Simulation summary

[LAK on r²SCAN geometries] amorphous In-Ga oxide (In:Ga = 1:5), O vacancy holding one H (charge 0; as H on metal; the missing O was bonded to 3 Ga; nearest metals Ga at 1.9 Å, Ga at 1.9 Å, Ga at 2.0 Å, Ga at 3.1 Å and Ga at 3.6 Å) (remark: not checked against measurements; a learned potential made the glass; this form is never the stable one in HSE06): standard deviation of the whole ESR pattern from In, Ga and H hyperfine splittings = 163.8 mT, standard deviation of the whole ESR pattern from In, Ga and H hyperfine splittings (without the nucleus that adds most) = 8.1 mT, participation ratio of the spin (as a share of a cell of about 180 atoms) = 0.019
[HSE06 on r²SCAN geometries] underdense amorphous InGaZnO4 of density 5.24 g/cm³, O vacancy holding one H (charge 0; as H on metal; the missing O was bonded to 2 Ga and 2 Zn; nearest metals Ga at 1.7 Å, Zn at 2.5 Å, Ga at 2.9 Å, In at 3.3 Å and Zn at 3.5 Å) (remark: not checked against measurements; a learned potential made the glass; this form is never the stable one in HSE06): standard deviation of the whole ESR pattern from In, Ga and H hyperfine splittings = 602.5 mT, standard deviation of the whole ESR pattern from In, Ga and H hyperfine splittings (without the nucleus that adds most) = 8.6 mT, participation ratio of the spin (as a share of a cell of about 170 atoms) = 0.022
[r2SCAN] a-GaZnO (Ga:Zn = 1:5), O vacancy (charge +1; the missing O was bonded to 1 Ga and 3 Zn; nearest metals Zn at 1.4 Å, Zn at 2.1 Å, Zn at 2.2 Å, Ga at 2.3 Å and Zn at 3.4 Å) (remark: not checked against measurements; a learned potential made the glass; this form is never the stable one in HSE06): standard deviation of the whole ESR pattern from In, Ga and H hyperfine splittings = 2.9 mT, standard deviation of the whole ESR pattern from In, Ga and H hyperfine splittings (without the nucleus that adds most) = 2.3 mT, participation ratio of the spin (as a share of a cell of about 150 atoms) = 0.065
[HSE06 on r²SCAN geometries] amorphous oxide with a metal composition of In:Ga:Zn = 1:3:6, O vacancy (charge +1; the missing O was bonded to 2 Ga and 1 Zn; nearest metals Ga at 1.1 Å, Ga at 2.1 Å, Zn at 2.4 Å, Zn at 3.1 Å and Zn at 3.6 Å) (remark: not checked against measurements; a learned potential made the glass; this form is never the stable one in HSE06): standard deviation of the whole ESR pattern from In, Ga and H hyperfine splittings = 49.4 mT, standard deviation of the whole ESR pattern from In, Ga and H hyperfine splittings (without the nucleus that adds most) = 29.7 mT, participation ratio of the spin (as a share of a cell of about 150 atoms) = 0.047
[LAK on r²SCAN geometries] amorphous oxide with a metal composition of In:Ga:Zn = 1:2:1, O vacancy (charge +1; the missing O was bonded to 1 In, 1 Ga and 1 Zn; nearest metals Ga at 1.9 Å, Zn at 2.0 Å, In at 2.6 Å, In at 3.1 Å and Ga at 3.4 Å) (remark: not checked against measurements; a learned potential made the glass; this form is never the stable one in HSE06): standard deviation of the whole ESR pattern from In, Ga and H hyperfine splittings = 740.3 mT, standard deviation of the whole ESR pattern from In, Ga and H hyperfine splittings (without the nucleus that adds most) = 18.1 mT, participation ratio of the spin (as a share of a cell of about 170 atoms) = 0.028
[LAK on r²SCAN geometries] amorphous oxide with a metal composition of In:Ga:Zn = 3:1:2, interstitial H (charge 0; as H on metal; nearest metals In at 2.4 Å, Zn at 2.7 Å, Zn at 2.8 Å, Zn at 3.0 Å and In at 3.1 Å) (remark: not checked against measurements; a learned potential made the glass; the structure isn't a minimum in HSE06; this form is never the stable one in HSE06): standard deviation of the whole ESR pattern from In, Ga and H hyperfine splittings = 30.7 mT, standard deviation of the whole ESR pattern from In, Ga and H hyperfine splittings (without the nucleus that adds most) = 20.2 mT, participation ratio of the spin (as a share of a cell of about 170 atoms) = 0.018
[r2SCAN] amorphous oxide with a metal composition of In:Ga:Zn = 1:1:4, O vacancy (charge +1; the missing O was bonded to 1 In, 1 Ga and 1 Zn; nearest metals In at 1.9 Å, Zn at 2.2 Å, Ga at 2.8 Å, Zn at 3.1 Å and Zn at 3.3 Å) (remark: not checked against measurements; a learned potential made the glass; it may ionize in a larger cell; this form is never the stable one in HSE06): standard deviation of the whole ESR pattern from In, Ga and H hyperfine splittings = 402.8 mT, standard deviation of the whole ESR pattern from In, Ga and H hyperfine splittings (without the nucleus that adds most) = 20.3 mT, participation ratio of the spin (as a share of a cell of about 160 atoms) = 0.060
[HSE06 on r²SCAN geometries] a-GaZnO (Ga:Zn = 5:1), O vacancy holding one H (charge 0; as H on metal; the missing O was bonded to 2 Ga and 1 Zn; nearest metals Ga at 1.8 Å, Zn at 2.0 Å, Ga at 2.2 Å, Ga at 2.6 Å and Ga at 2.8 Å) (remark: not checked against measurements; a learned potential made the glass; this form is never the stable one in HSE06): standard deviation of the whole ESR pattern from In, Ga and H hyperfine splittings = 81.9 mT, standard deviation of the whole ESR pattern from In, Ga and H hyperfine splittings (without the nucleus that adds most) = 5.2 mT, participation ratio of the spin (as a share of a cell of about 170 atoms) = 0.040
[LAK on r²SCAN geometries] a-InGaO (In:Ga = 1:1), O vacancy (charge +1; the missing O was bonded to 2 In and 1 Ga; nearest metals Ga at 1.7 Å, In at 1.9 Å, In at 2.7 Å, Ga at 3.1 Å and Ga at 3.3 Å) (remark: not checked against measurements; a learned potential made the glass; this form is never the stable one in HSE06): standard deviation of the whole ESR pattern from In, Ga and H hyperfine splittings = 162.4 mT, standard deviation of the whole ESR pattern from In, Ga and H hyperfine splittings (without the nucleus that adds most) = 49.1 mT, participation ratio of the spin (as a share of a cell of about 180 atoms) = 0.044
[HSE06 on r²SCAN geometries] amorphous oxide with a metal composition of In:Ga:Zn = 1:1:2, O vacancy (charge +1; the missing O was bonded to 1 In, 1 Ga and 2 Zn; nearest metals Zn at 1.8 Å, Zn at 2.1 Å, In at 2.1 Å, Ga at 2.4 Å and Zn at 3.5 Å) (remark: not checked against measurements; a learned potential made the glass; it may ionize in a larger cell; this form is never the stable one in HSE06): standard deviation of the whole ESR pattern from In, Ga and H hyperfine splittings = 29.1 mT, standard deviation of the whole ESR pattern from In, Ga and H hyperfine splittings (without the nucleus that adds most) = 13.5 mT, participation ratio of the spin (as a share of a cell of about 160 atoms) = 0.058
[HSE06 on r²SCAN geometries] amorphous In-Ga oxide (In:Ga = 1:2), O vacancy holding one H (charge 0; as H on metal; the missing O was bonded to 1 In and 3 Ga; nearest metals Ga at 2.1 Å, In at 2.1 Å, Ga at 2.3 Å, Ga at 2.4 Å and Ga at 3.3 Å) (remark: not checked against measurements; a learned potential made the glass; this form is never the stable one in HSE06): standard deviation of the whole ESR pattern from In, Ga and H hyperfine splittings = 724.3 mT, standard deviation of the whole ESR pattern from In, Ga and H hyperfine splittings (without the nucleus that adds most) = 29.7 mT, participation ratio of the spin (as a share of a cell of about 180 atoms) = 0.024
[HSE06 on r²SCAN geometries] amorphous oxide with a metal composition of In:Ga:Zn = 5:1:6, O vacancy holding one H (charge 0; with one electron trapped on metals) (remark: not checked against measurements; a learned potential made the glass; such forms are almost never the stable ones; most sites may ionize in a larger cell; some sites aren't minima in HSE06): standard deviation of the whole ESR pattern from In, Ga and H hyperfine splittings (mean over 6 sites) = 248.4 mT, standard deviation of the whole ESR pattern from In, Ga and H hyperfine splittings (lowest of 6 sites) = 40.7 mT, standard deviation of the whole ESR pattern from In, Ga and H hyperfine splittings (highest of 6 sites) = 497.3 mT, scatter (1σ) of the standard deviation of the whole ESR pattern from In, Ga and H hyperfine splittings (over 6 sites) = 176.9 mT
[LAK on r²SCAN geometries] amorphous oxide with a metal composition of In:Ga:Zn = 1:3:2, O vacancy holding one H (charge 0; as H on metal; the missing O was bonded to 1 In, 1 Ga and 2 Zn; nearest metals Ga at 1.6 Å, Zn at 1.9 Å, In at 2.6 Å, Zn at 2.6 Å and Zn at 3.6 Å) (remark: not checked against measurements; a learned potential made the glass; it may ionize in a larger cell; this form is never the stable one in HSE06): standard deviation of the whole ESR pattern from In, Ga and H hyperfine splittings = 186.2 mT, standard deviation of the whole ESR pattern from In, Ga and H hyperfine splittings (without the nucleus that adds most) = 4.9 mT, participation ratio of the spin (as a share of a cell of about 170 atoms) = 0.043
[LAK on r²SCAN geometries] a-GaZnO (Ga:Zn = 1:2), O vacancy (charge +1; the missing O was bonded to 4 Zn; nearest metals Zn at 1.7 Å, Zn at 2.1 Å, Zn at 2.1 Å, Zn at 2.6 Å and Zn at 3.2 Å) (remark: not checked against measurements; a learned potential made the glass; this form is never the stable one in HSE06): standard deviation of the whole ESR pattern from In, Ga and H hyperfine splittings = 4.8 mT, standard deviation of the whole ESR pattern from In, Ga and H hyperfine splittings (without the nucleus that adds most) = 1.7 mT, participation ratio of the spin (as a share of a cell of about 160 atoms) = 0.067
[HSE06 on r²SCAN geometries] amorphous oxide with a metal composition of In:Ga:Zn = 2:1:2, interstitial H (charge 0; with a neutral H atom or a hole on O) (remark: not checked against measurements; a learned potential made the glass; such forms are almost never the stable ones; most sites ionize in HSE06): standard deviation of the whole ESR pattern from In, Ga and H hyperfine splittings (mean over 6 sites) = 20.2 mT, standard deviation of the whole ESR pattern from In, Ga and H hyperfine splittings (lowest of 6 sites) = 16.8 mT, standard deviation of the whole ESR pattern from In, Ga and H hyperfine splittings (highest of 6 sites) = 29.3 mT, scatter (1σ) of the standard deviation of the whole ESR pattern from In, Ga and H hyperfine splittings (over 6 sites) = 4.6 mT
[r2SCAN] a-InZnO (In:Zn = 1:3), O vacancy (charge +1; the missing O was bonded to 1 In and 3 Zn; nearest metals Zn at 1.9 Å, Zn at 1.9 Å, Zn at 2.5 Å, In at 2.6 Å and In at 3.3 Å) (remark: not checked against measurements; a learned potential made the glass; it may ionize in a larger cell; this form is never the stable one in HSE06): standard deviation of the whole ESR pattern from In, Ga and H hyperfine splittings = 19.5 mT, standard deviation of the whole ESR pattern from In, Ga and H hyperfine splittings (without the nucleus that adds most) = 17.0 mT, participation ratio of the spin (as a share of a cell of about 150 atoms) = 0.108
[HSE06 on r²SCAN geometries] amorphous oxide with a metal composition of In:Ga:Zn = 2:3:1, O vacancy (charge +1; the missing O was bonded to 2 Ga and 1 Zn; nearest metals Ga at 1.8 Å, Ga at 1.8 Å, Zn at 2.7 Å, Ga at 3.5 Å and Zn at 3.5 Å) (remark: not checked against measurements; a learned potential made the glass; this form is never the stable one in HSE06): standard deviation of the whole ESR pattern from In, Ga and H hyperfine splittings = 42.0 mT, standard deviation of the whole ESR pattern from In, Ga and H hyperfine splittings (without the nucleus that adds most) = 26.2 mT, participation ratio of the spin (as a share of a cell of about 170 atoms) = 0.039
[LAK on r²SCAN geometries] a-InZnO (In:Zn = 5:1), O vacancy holding one H (charge 0; as H on metal; the missing O was bonded to 3 In and 1 Zn; nearest metals Zn at 2.1 Å, In at 2.1 Å, In at 2.2 Å, In at 2.4 Å and In at 3.4 Å) (remark: not checked against measurements; a learned potential made the glass; it may ionize in a larger cell; this form is never the stable one in HSE06): standard deviation of the whole ESR pattern from In, Ga and H hyperfine splittings = 447.1 mT, standard deviation of the whole ESR pattern from In, Ga and H hyperfine splittings (without the nucleus that adds most) = 10.7 mT, participation ratio of the spin (as a share of a cell of about 170 atoms) = 0.035
[LAK on r²SCAN geometries] a-GaZnO (Ga:Zn = 1:1), O vacancy (charge +1; the missing O was bonded to 2 Ga and 1 Zn; nearest metals Ga at 1.7 Å, Ga at 1.9 Å, Zn at 2.6 Å, Zn at 2.8 Å and Ga at 3.3 Å) (remark: not checked against measurements; a learned potential made the glass; it may ionize in a larger cell; this form is never the stable one in HSE06): standard deviation of the whole ESR pattern from In, Ga and H hyperfine splittings = 58.8 mT, standard deviation of the whole ESR pattern from In, Ga and H hyperfine splittings (without the nucleus that adds most) = 9.4 mT, participation ratio of the spin (as a share of a cell of about 160 atoms) = 0.049
[LAK on r²SCAN geometries] a-GaZnO (Ga:Zn = 2:1), interstitial H (charge 0; as H on metal; nearest metals Zn at 1.8 Å, Zn at 1.9 Å, Zn at 2.8 Å, Zn at 3.1 Å and Ga at 3.3 Å) (remark: not checked against measurements; a learned potential made the glass; this form is never the stable one in HSE06): standard deviation of the whole ESR pattern from In, Ga and H hyperfine splittings = 16.8 mT, standard deviation of the whole ESR pattern from In, Ga and H hyperfine splittings (without the nucleus that adds most) = 0.8 mT, participation ratio of the spin (as a share of a cell of about 170 atoms) = 0.030
[LAK on r²SCAN geometries] amorphous In-Ga-Zn oxide (In:Ga:Zn = 4:2:3), O vacancy (charge +1; the missing O was bonded to 3 In and 1 Zn; nearest metals Zn at 2.0 Å, In at 2.1 Å, In at 2.5 Å, In at 3.0 Å and Zn at 3.6 Å) (remark: not checked against measurements; a learned potential made the glass; it may ionize in a larger cell; this form is never the stable one in HSE06): standard deviation of the whole ESR pattern from In, Ga and H hyperfine splittings = 252.6 mT, standard deviation of the whole ESR pattern from In, Ga and H hyperfine splittings (without the nucleus that adds most) = 35.2 mT, participation ratio of the spin (as a share of a cell of about 170 atoms) = 0.078
[r2SCAN] amorphous oxide with a metal composition of In:Ga:Zn = 3:1:1, interstitial H (charge 0; as H on metal; nearest metals Zn at 1.7 Å, Zn at 2.0 Å, In at 2.9 Å, In at 3.0 Å and In at 3.2 Å) (remark: not checked against measurements; a learned potential made the glass; the structure isn't a minimum in HSE06; this form is never the stable one in HSE06): standard deviation of the whole ESR pattern from In, Ga and H hyperfine splittings = 19.4 mT, standard deviation of the whole ESR pattern from In, Ga and H hyperfine splittings (without the nucleus that adds most) = 10.0 mT, participation ratio of the spin (as a share of a cell of about 170 atoms) = 0.036
[r2SCAN] amorphous In-Zn oxide (In:Zn = 1:1), O vacancy (charge +1; the missing O was bonded to 3 In; nearest metals In at 2.2 Å, In at 2.2 Å, In at 2.4 Å, Zn at 3.2 Å and Zn at 3.4 Å) (remark: not checked against measurements; a learned potential made the glass; it may ionize in a larger cell; this form is never the stable one in HSE06): standard deviation of the whole ESR pattern from In, Ga and H hyperfine splittings = 156.1 mT, standard deviation of the whole ESR pattern from In, Ga and H hyperfine splittings (without the nucleus that adds most) = 101.8 mT, participation ratio of the spin (as a share of a cell of about 160 atoms) = 0.094
[LAK on r²SCAN geometries] amorphous oxide with a metal composition of In:Ga:Zn = 5:1:3, O vacancy (charge +1; the missing O was bonded to 4 In; nearest metals In at 2.0 Å, In at 2.4 Å, In at 2.6 Å, In at 2.6 Å and Zn at 3.3 Å) (remark: not checked against measurements; a learned potential made the glass; it may ionize in a larger cell): standard deviation of the whole ESR pattern from In, Ga and H hyperfine splittings = 388.1 mT, standard deviation of the whole ESR pattern from In, Ga and H hyperfine splittings (without the nucleus that adds most) = 20.8 mT, participation ratio of the spin (as a share of a cell of about 170 atoms) = 0.042